1. Ca1 Mg2 Sb2 in P-3m1, (10-11) facet, 7.1 Å slab: SevenNet-0 (machine-learned potential) surface energy γ 0.54 J/m2
2. CrTiCN in R3m, under +2% of biaxial strain in the (0001) plane: PW91 (remark: not the ground state) D(E) averaged from about 0.4 eV below to about 0.4 eV above E<sub>F</sub> 0.569 states/eV per atom, spin polarization ratio near the Fermi energy 37.07 %, maximum site-projected spin moment 1.917 μ_B
3. ordered Sn<sub>0.5</sub>Ge<sub>0.25</sub>Si<sub>0.25</sub> in R3m: PET-OMAD-S (machine-learned potential) c<sub>44</sub> 24.18 GPa, ν<sub>H</sub> 0.282, Vickers hardness (empirical model) 4.137 GPa, longitudinal sound velocity v<sub>l</sub> (polycrystalline) 4.224 km/s, transverse sound velocity v<sub>t</sub> of the polycrystalline aggregate 2.325 km/s, θ<sub>D</sub> from the mean sound velocity 255.0 K
4. ThCN in C2/m, #12, Ba incorporated on the Th sublattice, 1 in 8: DFT (r2SCAN) (remark: doubtful: the moment doesn't fit the electron count, so bands are partly filled on this k-mesh) net spin magnetisation per cell 1.556 μ_B, maximum site-projected spin moment 0.198 μ_B
5. rock-salt NaCl in Fm-3m, neutral missing chlorine atom (VCl), in the sodium-rich limit, using a cell of 32 atoms: DFT-PBEsol formation energy 0.76 eV
6. BeCdZnSe3 in P3m1, (11-20) surface, 5.9 Å film: DFT-PBEsol EA 3.85 eV
7. ordered Sr<sub>0.5</sub>Ba<sub>0.5</sub>H<sub>2</sub> in P4/mmm, (101) facet, 14.1 Å slab: DFT (r2SCAN) IP 4.24 eV
8. InN, (110) film, about 11 Å thick, with Ga for the outermost In: DFT-PBEsol IP 5.57 eV
9. ordered NbW<sub>0.5</sub>Mo<sub>0.5</sub>S<sub>4</sub> in P3m1, substitutional tantalum on the niobium site (TaNb) (site 1 of 2), Ta doping level: 16.7%: PBE+D3(BJ) lattice constant a 3.225 angstrom, mean distance between the dopant and its 6 nearest neighbours 2.448 angstrom, relative change in mean atomic volume 0.103 %
10. Hf1 O4 Sn1 in P-42<sub>1</sub>m, substitutional germanium on the hafnium site (GeHf), 1 out of 4: hybrid DFT (HSE06) theoretical largest eigenvalue gap in the neighborhood of the Fermi level 3.812 eV, theoretical HOMO-LUMO energy gap ΔE<sub>HL</sub> 3.812 eV
11. Ga1 In1 Pt1 in F-43m, (110) facet, 4.4 Å slab: DFT-PBE E<sub>vac</sub> − E<sub>F</sub> 4.06 eV
12. Ge2 Ni3 Pd1 Pt2 Si1 in Pm: DFT-PBE formation enthalpy -0.41 eV atom⁻¹
13. Se1 Te1 Zr1 in P3m1, free-standing 2D crystal, 2-layer stack: PBE+D3(BJ) cleaving energy 0.51 J/m2
14. Al4 Ba1 in I4/mmm, (100) facet, 13.6 Å slab: DFT (r2SCAN) surface energy γ 0.83 J/m2
15. Co1 Ru1 Si3 W1 Zr3 in Pm: DFT-PBEsol formation enthalpy -0.81 eV atom⁻¹
16. Si2GeSn in R3m, (11-20) surface, 8.2 Å film, hydrogen-capped: DFT-PBEsol theoretical minimum vertical band gap 1.125 eV